Computed values

[TPSS] BeSnCTe (space group I212121), at 1.5 GPa (remark: doubtful): density of states within about 0.2 eV of the Fermi level = 0.141 states/eV per atom
[r2SCAN+rVV10] GaAlNAs (space group Pmm2), +2.25% biaxial strain in the (001) plane: density of states within about 0.2 eV of the Fermi level = 0.093 states/eV per atom
[revTPSS] LaAlGe (space group I41md) (remark: doubtful): density of states within about 0.2 eV of the Fermi level = 0.172 states/eV per atom
[DFT-PBE] CsAgF3 perovskite (space group I4/mcm), +4.5% biaxial strain in the (001) plane, other dimensions held: density of states within about 0.2 eV of the Fermi level = 0.207 states/eV per atom, mean in-plane stress, positive in tension = 1.412 GPa
[DFT-PBE] TiCoNiSi6 (space group P3m1), +2% uniaxial strain along [11-20], other dimensions held: density of states within about 0.2 eV of the Fermi level = 0.275 states/eV per atom, energy relative to the unstrained cell = 3.741 meV/atom, uniaxial stress, positive in tension = 4.385 GPa
[DFT-PBE] LaPd3B (space group Pm-3m), at 8 GPa: density of states within about 0.2 eV of the Fermi level = 0.883 states/eV per atom
[DFT (LDA)] In3AsSb2 (space group I4/mmm) (remark: doubtful: the k-mesh, or the interpolation on it, may be too coarse): density of states within about 0.2 eV of the Fermi level = 0.600 states/eV per atom
[DFT (LDA)] TiSSe (space group P3m1): density of states within about 0.2 eV of the Fermi level = 0.274 states/eV per atom, mean Fermi velocity = 3.935 10⁵ m/s
[DFT-PBEsol] B2 cobalt monoaluminide (space group Pm-3m): density of states within about 0.2 eV of the Fermi level = 0.440 states/eV per atom, mean Fermi velocity = 3.118 10⁵ m/s
[DFT-PBE] rhenium ditelluride, ultrathin sheet: density of states within about 0.2 eV of the Fermi level = 0.732 states/eV per atom, mean in-plane Young's modulus of the sheet = 8.08 N/m
[vdW-DF2] VWN2 (space group P63/mmc): density of states within about 0.2 eV of the Fermi level = 0.277 states/eV per atom
[DFT-r2SCAN] CoAg2Cu (space group P2/m): density of states within about 0.2 eV of the Fermi level = 0.405 states/eV per atom, mean Fermi velocity = 6.551 10⁵ m/s, spin polarisation near the Fermi level = -32.52 %, largest spin moment on one atom = 1.932 μB
[RPBE] manganese monotelluride (space group P63/mmc) (remark: doubtful): density of states within about 0.2 eV of the Fermi level = 0.200 states/eV per atom
[DFT-PBE] Ti4CN (space group I-4m2), +2% uniaxial strain along [100], other dimensions held: density of states within about 0.2 eV of the Fermi level = 0.551 states/eV per atom
[DFT-PBEsol] MnFePtNi (space group P4mm): density of states within about 0.2 eV of the Fermi level = 0.762 states/eV per atom, mean Fermi velocity = 3.504 10⁵ m/s, spin polarisation near the Fermi level = -37.85 %, largest spin moment on one atom = 3.414 μB
[DFT-PBEsol] La2MoN2O2 (space group P-6m2): density of states within about 0.2 eV of the Fermi level = 0.259 states/eV per atom, largest spin moment on one atom = 0.886 μB